[r²SCAN+rVV10] a 4-layer stack of BN in Ab Bc Ca Ab stacking, sites lettered from the bottom, anions in capitals, doped by two symmetric gates, carriers at 300 K, atoms held fixed, steps are vacuum above minus below, each extrapolated to the plane midway between the outermost atoms (remark: this method missed its lab check): potential step at a hole density of 3×10¹³ cm⁻² = 16.5 mV, potential step at a hole density of 1×10¹³ cm⁻² = 105.5 mV, potential step at a hole density of 0.3×10¹³ cm⁻² = 271.4 mV, ΔV (undoped) = 362.4 mV
[DFT-LDA] 3-layer MoS₂ with AbA CaC AbA stacking, bottom-up stacking notation, uppercase anions, clamped-ion calculation with symmetric dual-gate doping and 300 K carriers, vacuum potentials extrapolated to the plane halfway between the outermost atoms and taken as top minus bottom (remark: the same calculation in r2SCAN+rVV10 missed its lab check): potential step at a hole density of 3×10¹³ cm⁻² = 0.0 mV, potential step at a hole density of 1×10¹³ cm⁻² = 0.0 mV, potential step at a hole density of 0.3×10¹³ cm⁻² = 0.0 mV, ΔV (undoped) = 0.0 mV, ΔV at n_e = 0.3×10¹³ cm⁻² = 0.0 mV, ΔV at n_e = 1×10¹³ cm⁻² = 0.0 mV
[r²SCAN+rVV10] a 4-layer stack of InSe in AbbA BccB AbbA BccB stacking, sites lettered from the bottom, anions in capitals, doped by two symmetric gates, carriers at 300 K, atoms held fixed, steps are vacuum above minus below, each extrapolated to the plane midway between the outermost atoms (remark: this method missed its lab check): potential step at a hole density of 3×10¹³ cm⁻² = -0.7 mV, potential step at a hole density of 1×10¹³ cm⁻² = -0.1 mV, potential step at a hole density of 0.3×10¹³ cm⁻² = -0.6 mV, ΔV (undoped) = -1.0 mV, ΔV at n_e = 0.3×10¹³ cm⁻² = -0.2 mV, ΔV at n_e = 1×10¹³ cm⁻² = 0.1 mV
[rev-vdW-DF2 with spin-orbit coupling] 4-layer stack of H-MoTe2 in AbA BcB AbA BcB stacking, bottom-up stacking notation, uppercase anions, clamped-ion calculation with symmetric dual-gate doping and 300 K carriers, vacuum potentials extrapolated to the plane halfway between the outermost atoms and taken as top minus bottom (remark: the same calculation in r2SCAN+rVV10 missed its lab check): potential step at a hole density of 3×10¹³ cm⁻² = -12.5 mV, potential step at a hole density of 1×10¹³ cm⁻² = -29.6 mV, potential step at a hole density of 0.3×10¹³ cm⁻² = -48.3 mV, ΔV (undoped) = -59.2 mV, ΔV at n_e = 0.3×10¹³ cm⁻² = -59.4 mV, ΔV at n_e = 1×10¹³ cm⁻² = -56.5 mV
[rev-vdW-DF2] 4-layer WS₂ slab with stacking order AbA BcB CaC AbA, bottom-up stacking notation, uppercase anions, clamped-ion calculation with symmetric dual-gate doping and 300 K carriers, vacuum potentials extrapolated to the plane halfway between the outermost atoms and taken as top minus bottom (remark: the same calculation in r2SCAN+rVV10 missed its lab check): potential step at a hole density of 3×10¹³ cm⁻² = -63.9 mV, potential step at a hole density of 1×10¹³ cm⁻² = -128.9 mV, potential step at a hole density of 0.3×10¹³ cm⁻² = -165.3 mV, ΔV (undoped) = -183.3 mV, ΔV at n_e = 0.3×10¹³ cm⁻² = -156.3 mV, ΔV at n_e = 1×10¹³ cm⁻² = -105.6 mV
[r²SCAN+rVV10] a bilayer of α-In2Se3 (fourfold side up) on α-In2Se3 (fourfold side down) in AbBcA BaCcB stacking, sites lettered from the bottom, anions in capitals, doped by two symmetric gates, carriers at 300 K, atoms held fixed, steps are vacuum above minus below, each extrapolated to the plane midway between the outermost atoms (remark: this method missed its lab check): potential step at a hole density of 3×10¹³ cm⁻² = 7.8 mV, potential step at a hole density of 1×10¹³ cm⁻² = 12.1 mV, potential step at a hole density of 0.3×10¹³ cm⁻² = 15.5 mV, ΔV (undoped) = 17.4 mV, ΔV at n_e = 0.3×10¹³ cm⁻² = 16.5 mV, ΔV at n_e = 1×10¹³ cm⁻² = 13.9 mV